First-principles data

ordered LaAl$_{0.5}$Ga$_{0.5}$ (space group C2, no. 5); PBEsol; density of states N(E) averaged over approximately E$_{F}$ ± 0.4 eV: 1.140 states/eV per atom
TaAu4 (space group C2/m), on the lattice of VAu4; PBEsol; density of states N(E) averaged over approximately E$_{F}$ ± 0.4 eV: 0.691 states/eV per atom; highest zone-center phonon frequency of the computed cell: 168.8 1/cm
HfTi$_{3}$Mo$_{2}$Pt$_{2}$ (space group I4mm, no. 107); PBEsol; density of states N(E) averaged over approximately E$_{F}$ ± 0.4 eV: 0.690 states/eV per atom; polycrystalline shear modulus in the Voigt-Reuss-Hill approximation: 59.59 GPa; Young's modulus (Voigt–Reuss–Hill average): 162.3 GPa; highest zone-center phonon frequency of the computed cell: 299.1 1/cm; energy of mixing ΔE$_{mix}$ (reference states: Hf$_{2}$MoPt and Ti$_{2}$MoPt, both in space group P4/mmm): 17.87 meV per atom; ν (Hill average): 0.362
LuAg$_{2}$In (space group I4/mmm, no. 139); PBEsol; density of states N(E) averaged over approximately E$_{F}$ ± 0.4 eV: 0.338 states/eV per atom
NbWRu6Si4 (space group I4/mmm), +0.5% uniaxial strain along [001]; PBEsol; density of states N(E) averaged over approximately E$_{F}$ ± 0.4 eV: 0.514 states/eV per atom; E(ε) − E(0): 0.398 meV per atom; uniaxial tensile stress (negative in compression): 1.532 GPa
PdTeSe (space group P2$_{1}$/c, no. 14); LDA (remark: doubtful: this method may have relaxed the cell to another structure than the given one); density of states N(E) averaged over approximately E$_{F}$ ± 0.4 eV: 0.544 states/eV per atom
SnHfNb$_{2}$S$_{8}$ (space group P2/m, no. 10); vdW-DF-C09; density of states N(E) averaged over approximately E$_{F}$ ± 0.4 eV: 0.409 states/eV per atom
Zr3B4 (space group Immm); PBEsol; density of states N(E) averaged over approximately E$_{F}$ ± 0.4 eV: 0.444 states/eV per atom
Rh$_{3}$Pd$_{3}$Zn$_{3}$In$_{2}$Ga (space group Cmm2, no. 35); HSE06; density of states N(E) averaged over approximately E$_{F}$ ± 0.4 eV: 0.264 states/eV per atom
Sc$_{4}$HfTiIr$_{6}$ (space group C2/m, no. 12), (100) in-plane biaxial strain of +0.5%; HSEsol; density of states N(E) averaged over approximately E$_{F}$ ± 0.4 eV: 0.257 states/eV per atom; E(ε) − E(0): 1.022 meV per atom; average in-plane stress (σ$_{xx}$ + σ$_{yy}$)/2 (tensile > 0): 1.992 GPa
Hf$_{2}$FePd$_{9}$ (space group P-3m1, no. 164); HSE06 (remark: not the ground state); density of states N(E) averaged over approximately E$_{F}$ ± 0.4 eV: 0.163 states/eV per atom; spin polarization around the Fermi energy: -4.71 %; maximum local spin moment: 3.963 μ_B; energy of mixing ΔE$_{mix}$ (reference states: FePd$_{3}$ and HfPd$_{3}$, both in space group Pm-3m): -23.37 meV per atom
1T-NbS$_{2}$ (space group P-3m1, no. 164); vdW-DF3-opt1; density of states N(E) averaged over approximately E$_{F}$ ± 0.4 eV: 0.520 states/eV per atom
La3SnP4 (space group Pm-3m); PBEsol (remark: doubtful); density of states N(E) averaged over approximately E$_{F}$ ± 0.4 eV: 0.366 states/eV per atom
V$_{2}$SnWS$_{8}$ (space group Pmm2, no. 25); LDA; density of states N(E) averaged over approximately E$_{F}$ ± 0.4 eV: 0.550 states/eV per atom; spin polarization around the Fermi energy: 6.48 %; maximum local spin moment: 0.726 μ_B
Ta$_{3}$Mo$_{2}$WB$_{6}$ (space group C2, no. 5); r2SCAN; density of states N(E) averaged over approximately E$_{F}$ ± 0.4 eV: 0.330 states/eV per atom; highest zone-center phonon frequency of the computed cell: 689.5 1/cm; energy of mixing ΔE$_{mix}$ (reference states: TaMoB$_{2}$ and TaWB$_{2}$, both in space group Amm2): -1.511 meV per atom
FePtNi$_{10}$ (space group C2/m, no. 12), -0.8% uniaxial deformation along [010]; PBEsol; density of states N(E) averaged over approximately E$_{F}$ ± 0.4 eV: 1.264 states/eV per atom; spin polarization around the Fermi energy: -57.66 %; maximum local spin moment: 2.923 μ_B; E(ε) − E(0): 0.375 meV per atom; uniaxial tensile stress (negative in compression): -1.349 GPa
TiNi$_{2}$Pt$_{2}$ (space group C2/m, no. 12); r²SCAN+rVV10; density of states N(E) averaged over approximately E$_{F}$ ± 0.4 eV: 1.163 states/eV per atom; energy of mixing ΔE$_{mix}$ (reference states: TiNi$_{4}$ and TiPt$_{4}$, both in space group I4/m): -66.89 meV per atom
Ti$_{3}$GaC$_{2}$ MAX phase; r2SCAN; density of states N(E) averaged over approximately E$_{F}$ ± 0.4 eV: 0.277 states/eV per atom
TaIn$_{2}$ (space group P4/mmm, no. 123); PBEsol; density of states N(E) averaged over approximately E$_{F}$ ± 0.4 eV: 0.396 states/eV per atom; highest zone-center phonon frequency of the computed cell: 183.1 1/cm
Y$_{2}$Mn$_{2}$IrRuGe$_{4}$ (space group C222, no. 21); r2SCAN; density of states N(E) averaged over approximately E$_{F}$ ± 0.4 eV: 0.364 states/eV per atom; spin polarization around the Fermi energy: 35.58 %; highest zone-center phonon frequency of the computed cell: 291.1 1/cm; maximum local spin moment: 3.403 μ_B; energy of mixing ΔE$_{mix}$ (reference states: YMnRuGe$_{2}$ and YMnIrGe$_{2}$, both in space group I-4m2): -3.464 meV per atom
HfZrSn$_{2}$Te$_{8}$ (space group I-4m2, no. 119); HSE06; density of states N(E) averaged over approximately E$_{F}$ ± 0.4 eV: 0.227 states/eV per atom
Sn$_{5}$GeSi$_{3}$C$_{3}$ (space group Cm, no. 8); vdW-DF3-opt1; density of states N(E) averaged over approximately E$_{F}$ ± 0.4 eV: 0.120 states/eV per atom
Ti$_{6}$Al$_{3}$C$_{2}$N (space group Cm, no. 8); AM05; density of states N(E) averaged over approximately E$_{F}$ ± 0.4 eV: 0.445 states/eV per atom
Y$_{6}$BiO$_{12}$ (space group R-3, no. 148), -0.8% uniaxial deformation along [0001]; r2SCAN; density of states N(E) averaged over approximately E$_{F}$ ± 0.4 eV: 0.574 states/eV per atom; E(ε) − E(0): 0.590 meV per atom; uniaxial tensile stress (negative in compression): -1.713 GPa